DFT results

SrAu2Ge2 (I4/mmm) was studied in r²SCAN, where its formation energy per atom equals -0.5 eV atom⁻¹. Li2Nb5Pd (P4/nmm) was studied in r²SCAN, where its cell volume per atom equals 18 Å³/atom. Within r2SCAN+U, BiMn2O5 (Pbam) is found to have a G of 72 GPa and a tensile modulus of 185 GPa. NaPt3O6 (Cmmm) was studied in GGA-PBEsol, where its phonon-limited resistivity along the most conductive direction at 300 K equals 8.84 micro-ohm cm, its ratio of the largest to the smallest principal resistivity equals 61.23, its Ziman resistivity ρ_e-ph at T = 77 K equals 1.13 micro-ohm cm, its temperature coefficient of the phonon-limited resistivity at 300 K equals 0.476 % per K, its Drude transport lifetime τ_tr at T = 300 K equals 46.5 fs and its unscreened plasma energy ħω_p calculated with the PBEsol functional equals 2.53 eV.